Calculations on the reaction SiH2Cl2(g) → SiH2Cl* + Cl* (dissociative adsorption) at the two atoms of one dimer (bare Si and bare Si) on H-terminated Si(001)-(2×1) apart from the reaction site, with one subsurface C atom directly below the reaction site (A = 2.36 nm² per surface cell) with transition-state theory on rev-vdW-DF2//r²SCAN+rVV10 (remark: r2SCAN+rVV10 missed its lab check on barriers) yield a log10 of the rate in s⁻¹ per unoccupied site for gas-phase reactant at 1 Torr crossing the barrier at 400 °C of 3.3, a log10 of the rate in s⁻¹ per unoccupied site for gas-phase reactant at 1 Torr crossing the barrier at 600 °C of 2.8, a log10 of the rate in s⁻¹ per unoccupied site for gas-phase reactant at 1 Torr crossing the barrier at 800 °C of 2.6, a log10 of the rate in s⁻¹ per unoccupied site for gas-phase reactant at 1 Torr crossing the barrier at 1000 °C of 2.5, a base-10 logarithm of the rate constant (s⁻¹) at 400 °C, with the adsorbed state as the initial state of 11.4 and a base-10 logarithm of the rate constant (s⁻¹) at 600 °C, with the adsorbed state as the initial state of 11.5.
Calculations on the etch step (*Si)2(*SiH)Si(OCH3) + H2O(g) → (*Si)2Si(OCH3)(OH) + *SiH2 (H2O breaking the Si-Si dimer bond) on Si(100)-2×1 with the dangling bond of every dimer atom saturated by one H (simulation cell of 1.18 nm²) with transition-state theory on r²SCAN+rVV10 (remark: this method missed its lab check on barriers) yield a log10 of the forward rate per vacant site (s⁻¹) from the gas at a reactant partial pressure of 1 Torr and 25 °C of -15.0, a log10 of the forward rate per vacant site (s⁻¹) from the gas at a reactant partial pressure of 1 Torr and 250 °C of -7.5, a log10 of the forward rate per vacant site (s⁻¹) from the gas at a reactant partial pressure of 1 Torr and 600 °C of -3.4, a log10 of the forward rate constant (s⁻¹) at 25 °C, starting from the adsorbed reactant of -10.4, a log10 of the forward rate constant (s⁻¹) at 250 °C, starting from the adsorbed reactant of -0.8 and a log10 of the forward rate constant (s⁻¹) at 600 °C, starting from the adsorbed reactant of 4.3.
With transition-state theory on rev-vdW-DF2//r²SCAN+rVV10, we obtain for the reaction Ge2H6(g) → GeH3* + GeH3* (dissociative adsorption; GeH3 goes to the Ge adatom and GeH3 to the Ge rest atom) at an adatom and the nearest rest atom (bare Ge and bare Ge) on clean Ge(111) 2×2 surface with Ge adatoms (A = 1.66 nm² per surface cell) (remark: r2SCAN+rVV10 missed its lab check on barriers) a log10 of the rate in s⁻¹ per unoccupied site for gas-phase reactant at 1 Torr crossing the barrier at 300 °C of -2.9, a log10 of the rate in s⁻¹ per unoccupied site for gas-phase reactant at 1 Torr crossing the barrier at 400 °C of -2.1, a log10 of the rate in s⁻¹ per unoccupied site for gas-phase reactant at 1 Torr crossing the barrier at 500 °C of -1.6, a base-10 logarithm of the rate constant (s⁻¹) at 300 °C, with the adsorbed state as the initial state of 4.6, a base-10 logarithm of the rate constant (s⁻¹) at 400 °C, with the adsorbed state as the initial state of 5.7 and a base-10 logarithm of the rate constant (s⁻¹) at 500 °C, with the adsorbed state as the initial state of 6.5.
Calculations on the etch step (*N)2SiF2 + HF(g) → (*N)SiF3 + *NH (HF breaking the Si-N back bond, with a neighbouring group of the surface as the proton's relay; once the site has reacted with 1 HF; the site also has a dative bond to *NH) on a-Si$_{3}$N$_{4}$ with 4.3 NH$_{2}$/nm² and 4.3 NH/nm² (at the Si that starts bonded to F at 1.64, F at 1.68, N at 1.86, N at 1.96 and N at 1.97 Å, whose 1.86 Å bond breaks, 1.16 nm² cell) with transition-state theory on RPBE//r²SCAN+rVV10 (remark: r2SCAN+rVV10 missed its lab check on barriers; its edge-sharing tetrahedra may be unusually reactive; one patch of a glass that a learned potential made; one site of one small amorphous model; the surface is metastable, as it has a lower form) yield a log10 of the forward rate per vacant site (s⁻¹) from the gas at a reactant partial pressure of 1 Torr and 250 °C of -2.5, a log10 of the forward rate per vacant site (s⁻¹) from the gas at a reactant partial pressure of 1 Torr and 600 °C of -0.4, a log10 of the forward rate constant (s⁻¹) at 25 °C, starting from the adsorbed reactant of -4.8, a log10 of the forward rate constant (s⁻¹) at 250 °C, starting from the adsorbed reactant of 2.8 and a log10 of the forward rate constant (s⁻¹) at 600 °C, starting from the adsorbed reactant of 6.7.
With transition-state theory on RPBE//r²SCAN+rVV10, we obtain for the reaction PH3(g) + CH3* → PH2* + CH4(g) (exchange with a surface group; the molecule's H atom bonds to the surface group's C atom, and the rest of the molecule stays on the surface) at a surface Ga atom on otherwise clean GaP(001) with the (2×4) mixed-dimer reconstruction (neighbouring P site occupied by H, cell area 2.36 nm²) (remark: not checked against measurements) a log10 of the rate in s⁻¹ per unoccupied site for gas-phase reactant at 1 Torr crossing the barrier at 400 °C of -11.2, a log10 of the rate in s⁻¹ per unoccupied site for gas-phase reactant at 1 Torr crossing the barrier at 550 °C of -8.7 and a log10 of the rate in s⁻¹ per unoccupied site for gas-phase reactant at 1 Torr crossing the barrier at 700 °C of -7.0.
Calculations on the ligand transfer F* + SiCl4 → Cl* + SiFCl3, which hands Cl to a top Ga atom (originally bonded to 3 F and 2 O) on fluorinated β-Ga2O3(010), with 11.6 F per nm² (1.37 nm² cell) with transition-state theory on RPBE//r²SCAN+rVV10 (remark: r2SCAN+rVV10 missed its lab check on barriers; the surface is metastable, as it has a lower form) yield a base-10 logarithm of the forward rate per unoccupied site in s⁻¹, from the gas at 1 Torr, 150 °C of -13.2, a base-10 logarithm of the forward rate per unoccupied site in s⁻¹, from the gas at 1 Torr, 250 °C of -10.6 and a base-10 logarithm of the forward rate per unoccupied site in s⁻¹, from the gas at 1 Torr, 350 °C of -8.8.
With transition-state theory on RPBE//r²SCAN+rVV10, we obtain for the etch step CH2F2(g) → CH2F (on 1 O and 1 Ti) + F (on 1 Ti) (CH2F2 breaking its C-F bond) on bare anatase TiO$_{2}$(101) slab (simulation cell of 1.16 nm²) (remark: not checked against measurements) a log10 of the forward rate per vacant site (s⁻¹) from the gas at a reactant partial pressure of 1 Torr and 25 °C of -25.1, a log10 of the forward rate per vacant site (s⁻¹) from the gas at a reactant partial pressure of 1 Torr and 250 °C of -13.7 and a log10 of the forward rate per vacant site (s⁻¹) from the gas at a reactant partial pressure of 1 Torr and 600 °C of -7.4.
With transition-state theory on HSE06-D3(BJ)//r²SCAN+rVV10 with a ωB97M-V cluster correction, we obtain for the reaction O-MoCl3(OH)* + H2O → O-MoCl2(OH)2* + HCl (co-reactant's ligand exchange; following O-H* + MoCl5 → O-MoCl4* + HCl and then O-MoCl4* + H2O → O-MoCl3(OH)* + HCl; the grafted Mo is bonded to one O of the surface) on α-cristobalite SiO$_{2}$(101) with 4.9 Q3 silanols (single Si-OH) per nm² (A = 1.63 nm² per surface cell) (remark: r2SCAN+rVV10 missed its lab check on barriers; the products lie above the transition state) a log10 of the rate in s⁻¹ per unoccupied site for gas-phase reactant at 1 Torr crossing the barrier at 200 °C of 2.2, a log10 of the rate in s⁻¹ per unoccupied site for gas-phase reactant at 1 Torr crossing the barrier at 300 °C of 2.0, a log10 of the rate in s⁻¹ per unoccupied site for gas-phase reactant at 1 Torr crossing the barrier at 400 °C of 1.9, a base-10 logarithm of the rate constant (s⁻¹) at 100 °C, with the adsorbed state as the initial state of -0.1, a base-10 logarithm of the rate constant (s⁻¹) at 200 °C, with the adsorbed state as the initial state of 2.4 and a base-10 logarithm of the rate constant (s⁻¹) at 300 °C, with the adsorbed state as the initial state of 4.0.
With transition-state theory on r²SCAN+rVV10, we obtain for the reaction C2H2(g) → C2H2* (addition to dangling bonds; one C atom bonds to each site) at two top atoms that surface each other across a trough (bare Ge and bare Ge) on otherwise H-covered Si(110) (1.25 nm² cell) (remark: this method missed its lab check on barriers; a lower path may exist) a log10 of the rate in s⁻¹ per unoccupied site for gas-phase reactant at 1 Torr crossing the barrier at 400 °C of 4.4, a log10 of the rate in s⁻¹ per unoccupied site for gas-phase reactant at 1 Torr crossing the barrier at 600 °C of 4.4, a log10 of the rate in s⁻¹ per unoccupied site for gas-phase reactant at 1 Torr crossing the barrier at 800 °C of 4.4 and a log10 of the rate in s⁻¹ per unoccupied site for gas-phase reactant at 1 Torr crossing the barrier at 1000 °C of 4.5.
Calculations on the reaction AsH3(g) + H* → AsH2* + H2(g) (exchange with a surface group; the molecule's H atom bonds to the surface group's H atom, and the rest of the molecule stays on the surface) at a surface P atom on InP(001)-(2×2), H-covered (1 H atom per dimer, A$_{cell}$ = 1.39 nm²) with transition-state theory on rev-vdW-DF2//r²SCAN+rVV10 (remark: not checked against measurements) yield a log10 of the rate in s⁻¹ per unoccupied site for gas-phase reactant at 1 Torr crossing the barrier at 400 °C of -5.3, a log10 of the rate in s⁻¹ per unoccupied site for gas-phase reactant at 1 Torr crossing the barrier at 550 °C of -3.8, a log10 of the rate in s⁻¹ per unoccupied site for gas-phase reactant at 1 Torr crossing the barrier at 700 °C of -2.8, a base-10 logarithm of the rate constant (s⁻¹) at 400 °C, with the adsorbed state as the initial state of 2.2, a base-10 logarithm of the rate constant (s⁻¹) at 550 °C, with the adsorbed state as the initial state of 3.8 and a base-10 logarithm of the rate constant (s⁻¹) at 700 °C, with the adsorbed state as the initial state of 5.0.
With transition-state theory on rev-vdW-DF2//r²SCAN+rVV10, we obtain for the reaction C3H8(g) → CH(CH3)2* + H* (dissociative adsorption; CH(CH3)2 goes to the Ga rest atom and H to the Ga adatom) at an adatom and the nearest rest atom (bare Ga and bare Ga) on clean GaN(0001)-2×2 with Ga adatoms (1.05 nm² cell) (remark: r2SCAN+rVV10 missed its lab check on barriers) a log10 of the rate in s⁻¹ per unoccupied site for gas-phase reactant at 1 Torr crossing the barrier at 700 °C of -4.0, a log10 of the rate in s⁻¹ per unoccupied site for gas-phase reactant at 1 Torr crossing the barrier at 900 °C of -2.9, a log10 of the rate in s⁻¹ per unoccupied site for gas-phase reactant at 1 Torr crossing the barrier at 1100 °C of -2.1 and a base-10 logarithm of the rate constant (s⁻¹) at 700 °C, with the adsorbed state as the initial state of 5.2.
With transition-state theory on rev-vdW-DF2//r²SCAN+rVV10, we obtain for the ligand transfer Cl* + Al(CH3)3 → CH3* + AlCl(CH3)2, which hands CH3 to a top Zn atom (originally bonded to 4 Cl) on δ-ZnCl2(100) (1.82 nm² cell) (remark: r2SCAN+rVV10 missed its lab check on barriers; the products lie above the transition state) a base-10 logarithm of the forward rate per unoccupied site in s⁻¹, from the gas at 1 Torr, 150 °C of -1.2, a base-10 logarithm of the forward rate per unoccupied site in s⁻¹, from the gas at 1 Torr, 250 °C of -1.1, a base-10 logarithm of the forward rate per unoccupied site in s⁻¹, from the gas at 1 Torr, 350 °C of -1.0, a base-10 logarithm of the forward rate constant in s⁻¹ at 150 °C, with the adsorbed state as the initial state of 6.3, a base-10 logarithm of the forward rate constant in s⁻¹ at 250 °C, with the adsorbed state as the initial state of 7.2 and a base-10 logarithm of the forward rate constant in s⁻¹ at 350 °C, with the adsorbed state as the initial state of 7.9.
With transition-state theory on ωB97M-V//r²SCAN+rVV10, we obtain for the ligand transfer F* + BCl3 → Cl* + BFCl2, which hands Cl to a top Hf atom (originally bonded to 6 F) on HfF$_{4}$(100) surface (surface area of 1.52 nm² per cell) (remark: r2SCAN+rVV10 missed its lab check on barriers) a base-10 logarithm of the forward rate per unoccupied site in s⁻¹, from the gas at 1 Torr, 150 °C of 4.0, a base-10 logarithm of the forward rate per unoccupied site in s⁻¹, from the gas at 1 Torr, 250 °C of 3.4, a base-10 logarithm of the forward rate per unoccupied site in s⁻¹, from the gas at 1 Torr, 350 °C of 3.0, a base-10 logarithm of the forward rate constant in s⁻¹ at 150 °C, with the adsorbed state as the initial state of 8.9, a base-10 logarithm of the forward rate constant in s⁻¹ at 250 °C, with the adsorbed state as the initial state of 9.5 and a base-10 logarithm of the forward rate constant in s⁻¹ at 350 °C, with the adsorbed state as the initial state of 9.9.
With transition-state theory on HSE06-D3(BJ)//r²SCAN+rVV10, we obtain for the ligand transfer F* + GeCl4 → Cl* + GeFCl3, which hands Cl to a top In atom (originally bonded to 6 F) on InF$_{3}$(01$\bar{1}$2) surface (surface area of 1.17 nm² per cell) (remark: r2SCAN+rVV10 missed its lab check on barriers) a base-10 logarithm of the forward rate per unoccupied site in s⁻¹, from the gas at 1 Torr, 150 °C of 3.1, a base-10 logarithm of the forward rate per unoccupied site in s⁻¹, from the gas at 1 Torr, 250 °C of 2.7, a base-10 logarithm of the forward rate per unoccupied site in s⁻¹, from the gas at 1 Torr, 350 °C of 2.5, a base-10 logarithm of the forward rate constant in s⁻¹ at 150 °C, with the adsorbed state as the initial state of 10.8, a base-10 logarithm of the forward rate constant in s⁻¹ at 250 °C, with the adsorbed state as the initial state of 11.2 and a base-10 logarithm of the forward rate constant in s⁻¹ at 350 °C, with the adsorbed state as the initial state of 11.5.
Calculations on the reaction H2O(g) → OH* + H* (dissociative adsorption) at the two atoms of one dimer (bare As and bare As) on bare c(4×4)β-reconstructed GaAs(001) surface (mid-block dimer, 1.28 nm² periodic cell) with transition-state theory on rev-vdW-DF2//r²SCAN+rVV10 (remark: r2SCAN+rVV10 missed its lab check on barriers) yield a log10 of the rate in s⁻¹ per unoccupied site for gas-phase reactant at 1 Torr crossing the barrier at 400 °C of -9.6, a log10 of the rate in s⁻¹ per unoccupied site for gas-phase reactant at 1 Torr crossing the barrier at 550 °C of -7.3, a log10 of the rate in s⁻¹ per unoccupied site for gas-phase reactant at 1 Torr crossing the barrier at 700 °C of -5.6 and a base-10 logarithm of the rate constant (s⁻¹) at 400 °C, with the adsorbed state as the initial state of -2.3.
With transition-state theory on r²SCAN+rVV10, we obtain for the etch step SF6(g) → 3 F (each on 1 Si) + SF3 (near the surface, with no covalent bond to it), where the SF3 is held as a cation (SF6 breaking its S-F bond) on clean Si–Co–Si-terminated CoSi$_{2}$(111) (surface area of 1.10 nm² per cell) (remark: not checked against measurements) a base-10 logarithm of the forward rate per unoccupied site in s⁻¹, from the gas at 1 Torr, 25 °C of -3.9, a base-10 logarithm of the forward rate per unoccupied site in s⁻¹, from the gas at 1 Torr, 250 °C of -0.7, a base-10 logarithm of the forward rate per unoccupied site in s⁻¹, from the gas at 1 Torr, 600 °C of 1.2, a base-10 logarithm of the forward rate constant in s⁻¹ at 25 °C, with the adsorbed state as the initial state of 3.6 and a base-10 logarithm of the forward rate constant in s⁻¹ at 250 °C, with the adsorbed state as the initial state of 7.8.
Calculations on the ligand transfer F* + HI → I* + HF, which hands I to a top In atom (originally bonded to 3 O and 3 F) on F-covered bixbyite In$_{2}$O$_{3}$(111) with 3.4 F atoms per nm² (surface area of 1.78 nm² per cell) with transition-state theory on HSE06-D3(BJ)//r²SCAN+rVV10 (remark: r2SCAN+rVV10 missed its lab check on barriers) yield a base-10 logarithm of the forward rate per unoccupied site in s⁻¹, from the gas at 1 Torr, 150 °C of 0.0, a base-10 logarithm of the forward rate per unoccupied site in s⁻¹, from the gas at 1 Torr, 250 °C of 0.5, a base-10 logarithm of the forward rate per unoccupied site in s⁻¹, from the gas at 1 Torr, 350 °C of 0.8, a base-10 logarithm of the forward rate constant in s⁻¹ at 150 °C, with the adsorbed state as the initial state of 6.0, a base-10 logarithm of the forward rate constant in s⁻¹ at 250 °C, with the adsorbed state as the initial state of 7.1 and a base-10 logarithm of the forward rate constant in s⁻¹ at 350 °C, with the adsorbed state as the initial state of 7.9.
Calculations on the reaction O-InMe2* + H2O → O-InMe(OH)* + CH4 (co-reactant's ligand exchange; following O-H* + InMe3 → O-InMe2* + CH4; the grafted In is bonded to one O and one OH of the surface) on OH-covered wurtzite ZnO(0001) with 5.6 bridging OH groups per nm² (A = 1.08 nm² per surface cell) with transition-state theory on HSE06-D3(BJ)//r²SCAN+rVV10 (remark: r2SCAN+rVV10 missed its lab check on barriers; the polar slab has an unscreened field) yield a log10 of the rate in s⁻¹ per unoccupied site for gas-phase reactant at 1 Torr crossing the barrier at 300 °C of 1.4, a log10 of the rate in s⁻¹ per unoccupied site for gas-phase reactant at 1 Torr crossing the barrier at 400 °C of 1.3, a base-10 logarithm of the rate constant (s⁻¹) at 100 °C, with the adsorbed state as the initial state of -2.1, a base-10 logarithm of the rate constant (s⁻¹) at 200 °C, with the adsorbed state as the initial state of 1.0, a base-10 logarithm of the rate constant (s⁻¹) at 300 °C, with the adsorbed state as the initial state of 2.9 and a base-10 logarithm of the rate constant (s⁻¹) at 400 °C, with the adsorbed state as the initial state of 4.3.
Calculations on the ligand transfer F* + SiCl4 → Cl* + SiFCl3, which hands Cl to a top Al atom (originally bonded to 6 F; already with 1 Cl in place of as many F) on six-coordinate site of α-AlF$_{3}$(01$\bar{1}$2) (surface area of 1.92 nm² per cell) with transition-state theory on r²SCAN+rVV10 (remark: this method missed its lab check on barriers; the products lie above the transition state) yield a base-10 logarithm of the forward rate per unoccupied site in s⁻¹, from the gas at 1 Torr, 150 °C of -14.0, a base-10 logarithm of the forward rate per unoccupied site in s⁻¹, from the gas at 1 Torr, 250 °C of -11.2, a base-10 logarithm of the forward rate per unoccupied site in s⁻¹, from the gas at 1 Torr, 350 °C of -9.3, a base-10 logarithm of the forward rate constant in s⁻¹ at 150 °C, with the adsorbed state as the initial state of -9.6, a base-10 logarithm of the forward rate constant in s⁻¹ at 250 °C, with the adsorbed state as the initial state of -5.5 and a base-10 logarithm of the forward rate constant in s⁻¹ at 350 °C, with the adsorbed state as the initial state of -2.7.
Calculations on the reaction PH3(g) → PH2* + H* (dissociative adsorption; PH2 goes to the Si atom and H to the Ga atom) at the two atoms of one dimer (bare Si and bare Ga) on clean Si(001)-2x1 (A = 2.36 nm² per surface cell) with transition-state theory on r²SCAN+rVV10 (remark: this method missed its lab check on barriers) yield a log10 of the rate in s⁻¹ per unoccupied site for gas-phase reactant at 1 Torr crossing the barrier at 400 °C of 2.6, a log10 of the rate in s⁻¹ per unoccupied site for gas-phase reactant at 1 Torr crossing the barrier at 600 °C of 2.6, a log10 of the rate in s⁻¹ per unoccupied site for gas-phase reactant at 1 Torr crossing the barrier at 800 °C of 2.7 and a log10 of the rate in s⁻¹ per unoccupied site for gas-phase reactant at 1 Torr crossing the barrier at 1000 °C of 2.8.